Formula, Symmetry, System, Method, Remark, Result
Al/W co-doped tetragonal Hf0.5Zr0.5O2 (P42/nmc) with 12.5% Al and 6.25% W on the cation sites, -, "unstressed, disorder represented by a single Hf13Zr13Al4W2O64 quasirandom cell", PBEsol, "not checked against measurements; the tetragonal cell is distorted, and is tetragonal only on average", mean optical permittivity 5.22
wurtzite AlN, P63mc, "Au on Al's site, in its lowest form at each charge", HSE06, not checked against measurements, "relaxation volume (charge -2, Fermi level at the valence band top) 11.7 Å³; relaxation volume (charge -2, Fermi level at the conduction band bottom) -2.3 Å³; slope of the formation energy with tensile biaxial strain in the (001) plane (charge -2, Fermi level at the valence band top) -410 meV/%; slope of the formation energy with tensile strain under uniaxial stress along [100] (charge -2, Fermi level at the valence band top) -146 meV/%"
"hydroxylated hexagonal La2O3(0001), with 10.0 OH per nm²", -, "reaction O-H* + O-Hf(NMe2)3* → (O)2Hf(NMe2)2* + HNMe2 (later ligand exchange; following O-H* + Hf(NMe2)4 → O-Hf(NMe2)3* + HNMe2; the grafted Hf is bonded to one O and two OH of the surface), 1.20 nm² cell", transition-state theory on HSE06-D3(BJ)//r2SCAN+rVV10, r2SCAN+rVV10 missed its lab check on barriers, log10 of the rate constant of crossing the barrier in s⁻¹ (100 °C) 10.6; log10 of the rate constant of crossing the barrier in s⁻¹ (200 °C) 11.1; log10 of the rate constant of crossing the barrier in s⁻¹ (300 °C) 11.4; log10 of the rate constant of crossing the barrier in s⁻¹ (400 °C) 11.6
"thermal ALD of Al3Ti on Al-terminated Al3Ti(110) from Ti(N(CH3)2)2Cl2, then Al(N(CH3)2)3, then H2", -, "doses: 10 Pa for 2 s then 100 Pa for 10 s then 100 Pa for 10 s, with 5 s purges", a mean-field microkinetic model on rev-vdW-DF2 (worse than guessing on published processes), "this model missed its lab check; growth from the precursor alone may be false; the model has no sink for the precursor's carbon, so any that stays limits growth; saturation is unsure, as dense layers rebuild the surface; no growth of Al3Ti, with solid TiC favoured; that may be false, as this functional puts deposition too far uphill", net Al growth per cycle (100 °C) 0.00 atoms/nm²; net Ti growth per cycle (100 °C) 0.00 atoms/nm²